{"formula": "orthorhombic Sc2Pt3Si2", "sg": "Pbam", "case": "r2SCAN-optimized geometry with lattice parameters c < a < b", "xc": "HSE06 + Boltzmann transport with a constant mean free path", "remark": "the same calculation in r2SCAN missed its lab check; the mean Hall coefficient's sign depends on the scattering that is assumed; so anisotropic that a polycrystal's value can lie far from the mean", "low-field Hall coefficient R_0 for H ∥ a at T = 295 K [×10⁻¹⁰ m³/C]": 37.0, "ordinary low-field Hall coefficient R_H for B ∥ b at 295 K (negative for electrons) [×10⁻¹⁰ m³/C]": -19.5, "low-field ordinary Hall coefficient R_H at 295 K for B ∥ c [×10⁻¹⁰ m³/C]": -1.09, "directionally averaged low-field Hall coefficient R_0 at T = 295 K [×10⁻¹⁰ m³/C]": 5.46}
{"formula": "orthorhombic MgOs3B4", "sg": "Cmcm", "case": "geometry optimized at the r²SCAN level, axis convention a < c < b", "xc": "LAK + Boltzmann transport with a constant relaxation time", "remark": "the same calculation in r2SCAN missed its lab check on Hall coefficients for a constant mean free path; so anisotropic that a polycrystal's value can lie far from the mean", "low-field Hall coefficient R_0 for H ∥ a at T = 295 K [×10⁻¹⁰ m³/C]": -3.18, "ordinary low-field Hall coefficient R_H for B ∥ b at 295 K (negative for electrons) [×10⁻¹⁰ m³/C]": 1.75, "low-field ordinary Hall coefficient R_H at 295 K for B ∥ c [×10⁻¹⁰ m³/C]": -3.56, "directionally averaged low-field Hall coefficient R_0 at T = 295 K [×10⁻¹⁰ m³/C]": -1.67}
{"formula": "rock-salt lanthanum monoselenide", "sg": "Fm-3m", "case": "r²SCAN geometry", "xc": "HSE06 + Boltzmann transport with a constant relaxation time", "remark": "the same calculation in r2SCAN missed its lab check on Hall coefficients for a constant mean free path; without dispersion, so weakly bound layers or chains may lie too far apart", "ordinary Hall coefficient R_0 in the weak-field limit at 295 K (negative for electron-like carriers) [×10⁻¹⁰ m³/C]": -3.12}
{"formula": "antiperovskite Sc3AlC", "sg": "Pm-3m", "xc": "r2SCAN + Boltzmann transport with electron-phonon scattering", "remark": "this method missed its lab check on Hall coefficients for a constant mean free path; its Fermi surface is small, so slight doping could change this greatly", "ordinary Hall coefficient R_0 in the weak-field limit at 295 K (negative for electron-like carriers) [×10⁻¹⁰ m³/C]": -108, "lattice-scattering-limited Hall mobility at 295 K [cm²/Vs]": 340}
{"formula": "hexagonal ZrAuGa", "sg": "P-6m2", "case": "r²SCAN geometry", "xc": "r2SCAN + Boltzmann transport with a constant mean free path", "remark": "this method missed its lab check; the mean Hall coefficient's sign depends on the scattering that is assumed; the bands' parts of the mean Hall coefficient nearly cancel, so unequal scattering could change even its sign", "low-field Hall coefficient R_0 for H ∥ a at T = 295 K [×10⁻¹⁰ m³/C]": -18.9, "low-field ordinary Hall coefficient R_H at 295 K for B ∥ c [×10⁻¹⁰ m³/C]": 22.6, "directionally averaged low-field Hall coefficient R_0 at T = 295 K [×10⁻¹⁰ m³/C]": -5.06}
{"formula": "CeMg2Si2-type BaPd2As2", "case": "r²SCAN geometry", "xc": "r2SCAN + Boltzmann transport with a constant relaxation time", "remark": "this method missed its lab check on Hall coefficients for a constant mean free path", "low-field Hall coefficient R_0 for H ∥ a at T = 295 K [×10⁻¹⁰ m³/C]": 2.51, "low-field ordinary Hall coefficient R_H at 295 K for B ∥ c [×10⁻¹⁰ m³/C]": -0.659, "directionally averaged low-field Hall coefficient R_0 at T = 295 K [×10⁻¹⁰ m³/C]": 1.45}
{"formula": "AlB2-type magnesium diboride", "case": "r²SCAN geometry", "xc": "PBEsol + Boltzmann transport with a constant relaxation time", "remark": "the same calculation in r2SCAN missed its lab check on Hall coefficients for a constant mean free path", "low-field Hall coefficient R_0 for H ∥ a at T = 295 K [×10⁻¹⁰ m³/C]": -0.681, "low-field ordinary Hall coefficient R_H at 295 K for B ∥ c [×10⁻¹⁰ m³/C]": 2.09, "directionally averaged low-field Hall coefficient R_0 at T = 295 K [×10⁻¹⁰ m³/C]": 0.242}
{"formula": "rhombohedral Sr3Au2", "sg": "R-3", "case": "r²SCAN geometry", "xc": "LAK + Boltzmann transport with a constant mean free path", "remark": "the same calculation in r2SCAN missed its lab check; the mean Hall coefficient's sign depends on the scattering that is assumed", "low-field Hall coefficient R_0 for H ∥ a at T = 295 K [×10⁻¹⁰ m³/C]": 1.51, "low-field ordinary Hall coefficient R_H at 295 K for B ∥ c [×10⁻¹⁰ m³/C]": 1.84, "directionally averaged low-field Hall coefficient R_0 at T = 295 K [×10⁻¹⁰ m³/C]": 1.62}